At the r2SCAN+rVV10 level, CoGaTe3 in P-3m1 shows a density of 6.76 g/cm³, an energy above competing phases of 62 meV/atom, a cohesive energy of 3.33 eV/atom and a states at Fermi level of 0.36 per eV per atom.
At the r2SCAN+rVV10 level, TiNa2Se3 in C2/m shows a calculated band gap of 0.94 eV.
At the HSE06 hybrid DFT level, BeZn2Te3 in Cmc21 shows a volume of 26.6 Å³/atom.
At the Boltzmann equation in r2SCAN+rVV10 level, InGe2As in Pmm2 (temperature: 300) (remark: without scattering by electrons) shows a mean lattice thermal conductivity in r2SCAN with dispersion forces at 300 K of 13.4 W/(m K), a lattice thermal conductivity in its worst direction at 300 K by the Boltzmann equation in r2SCAN of 11.72 W/(m K) and a ratio of the best direction's lattice thermal conductivity to the worst's at 300 K by the Boltzmann equation in r2SCAN of 1.38.
At the r2SCAN+U level, CuMoO4 (cupric molybdate) in P-1 shows a density of 4.84 g/cm³ and an energy above competing phases of 17 meV/atom.
At the HSE06 hybrid DFT level, irarsite (IrAsS) in P213 (temperature: 300) shows a lattice thermal conductivity in its best direction at 300 K by the Boltzmann equation in HSE06 of 46.33 W/(m K), a mean lattice thermal conductivity with one isotope of each element at 300 K by the Boltzmann equation in HSE06 of 46.92 W/(m K), a share of the heat-carrying phonons' scattering that is by four-phonon collisions at 300 K by the Boltzmann equation in HSE06 of 1.7 %, a free path beyond which half of the heat is carried at 300 K by the Boltzmann equation in HSE06 of 238.7 nm, a lattice thermal conductivity along a at 300 K by the Boltzmann equation in HSE06 of 46.33 W/(m K) and a lattice thermal conductivity along b at 300 K by the Boltzmann equation in HSE06 of 46.33 W/(m K).
According to HSE06 hybrid DFT, LaNb7O19 in P321 has a calculated least direct gap of 3.83 eV, a calculated band gap with spin-orbit coupling of 3.59 eV, a density of 5.39 g/cm³ and an energy above competing phases of 11 meV/atom.
According to r2SCAN meta-GGA, AgNaF4 in I4/mcm has a calculated band gap of 1.83 eV.
According to r2SCAN meta-GGA, La2WO6 in Pmn21 has a bulk modulus of 129 GPa.
According to r2SCAN+U, Li2TiO3 (lithium metatitanate) in Imm2 has a bulk modulus of 117 GPa.
At the DFT (PBEsol) level, CoScB4 in Pbam shows a resistivity at 300 K of a square wire 8 nm wide of 51.2 μΩ cm.
At the r2SCAN+rVV10 level, Dy5S4F7 in I4/mmm shows a density of 7.72 g/cm³.
At the HSE06 hybrid DFT level, Cu2Cs2SiTe4 in Ibam shows a magnetic moment of 0.00 μB/atom.
At the DD-r2SCANH with spin-orbit coupling level, GaSiAsSe in R3m shows a calculated band gap of 1.56 eV.
According to Boltzmann equation in r2SCAN, with Cu's mass set to 107.9, MgCuAgGeTe4 in I-4 (temperature: 300, mass of: Cu, mass: 107.9) has a mean lattice thermal conductivity at 300 K by the Boltzmann equation in r2SCAN, with one element's mass changed of 2.14 W/(m K), a lattice thermal conductivity in its best direction at 300 K by the Boltzmann equation in r2SCAN, with one element's mass changed of 2.16 W/(m K), a lattice thermal conductivity in its worst direction at 300 K by the Boltzmann equation in r2SCAN, with one element's mass changed of 2.09 W/(m K), a ratio of the best direction's lattice thermal conductivity to the worst's at 300 K by the Boltzmann equation in r2SCAN, with one element's mass changed of 1.03, a mean lattice thermal conductivity with one isotope of each element at 300 K by the Boltzmann equation in r2SCAN, with one element's mass changed of 2.15 W/(m K) and a mean width of the phonons, as a share of their frequency, at 300 K by the Boltzmann equation in r2SCAN, with one element's mass changed of 2.53 %.
According to DFT (PBEsol), Na2KPO4 in Pna21 has a largest longitudinal piezoelectric stress coefficient of 0.27 C/m², a largest longitudinal piezoelectric strain coefficient of 13.4 pC/N, a largest longitudinal piezoelectric voltage coefficient of 185.8 mV m/N, a largest piezoelectric shear coefficient of 38.4 pC/N, a hydrostatic piezoelectric coefficient of 1.5 pC/N and a largest coupling of a longitudinal thickness vibration of 1.8 %.
According to r2SCAN (on a learned potential's structures, which DFT didn't relax again where its forces were small, with any size correction from that potential's own relaxations), CuZn2Au3Si2Te8 in P-4 (ion: Au, by: vacancy, directions: 1) has a migration barrier for Au by vacancies along the easiest path of 0.70 eV.
At the r2SCAN meta-GGA level, Be3NiTa2 in R-3m shows a largest atomic moment of 0.36 μB, a magnetisation of 0.24 T, a size of the spin polarisation at Fermi level of 36 % and a lead of parallel spins over the best other order of 8 meV per magnetic atom.
At the Boltzmann equation in the hybrid HSE06+D3 level, CdAgCsTe2 in Pnma (temperature: 300) shows a mean lattice thermal conductivity at 300 K by the Boltzmann equation in HSE06 of 0.61 W/(m K), a lattice thermal conductivity in its worst direction at 300 K by the Boltzmann equation in HSE06 of 0.51 W/(m K), a ratio of the best direction's lattice thermal conductivity to the worst's at 300 K by the Boltzmann equation in HSE06 of 1.30, a mean width of the phonons, as a share of their frequency, at 300 K by the Boltzmann equation in HSE06 of 4.69 % and a share of the lattice thermal conductivity that is tunnelling between modes at 300 K by the Boltzmann equation in HSE06 of 19.39 %.
At the Boltzmann equation in PET-OMat, on a structure that the potential relaxed and DFT didn't level, TiAlSiO5 in Pnma (temperature: 300) (remark: without scattering by spins) shows a mean lattice thermal conductivity at 300 K by the Boltzmann equation in a learned potential of 7.03 W/(m K), a lattice thermal conductivity in its best direction at 300 K by the Boltzmann equation in a learned potential of 8.72 W/(m K), a lattice thermal conductivity in its worst direction at 300 K by the Boltzmann equation in a learned potential of 5.65 W/(m K), a ratio of the best direction's lattice thermal conductivity to the worst's at 300 K by the Boltzmann equation in a learned potential of 1.54, a mean lattice thermal conductivity with one isotope of each element at 300 K by the Boltzmann equation in a learned potential of 7.06 W/(m K) and a lattice thermal conductivity along a at 300 K by the Boltzmann equation in a learned potential of 5.65 W/(m K).
According to r2SCAN+rVV10, Sn2Ag2Te3 in P21/c has a bulk modulus of 35 GPa.
According to r2SCAN meta-GGA, RbTaTeO6 in Imma (temperature: 300) has a lattice thermal conductivity along c at 300 K by the Boltzmann equation in r2SCAN of 2.77 W/(m K).
According to r2SCAN+rVV10, Ga3AlSb2As2 in P-4m2 has a bulk modulus of 65 GPa.
At the r2SCAN+rVV10 level, Na4CdP2 in Pmn21 shows a formation energy of -0.42 eV/atom.